First-principles data

When Au substituting for Nb in amorphous Ni60Nb40 (mean across local environments, one per site) is calculated with r²SCAN (remark: this method missed its lab check; a learned potential made the glass; only 2 sites gave a value; sites were chosen for an easy hop of the host's atom), the vacancy-hop activation energy relative to Nb self-diffusion (migration barrier difference minus binding energy) is 0.14 eV.
We ran r²SCAN on Pd substituting for Nb in amorphous NbN (mean across local environments, one per site) (remark: not checked against measurements; a learned potential made the glass; only 1 site gave a value; sites were chosen for an easy hop of the host's atom) and found that its vacancy-hop activation energy relative to Nb self-diffusion (migration barrier difference minus binding energy) is 0.29 eV.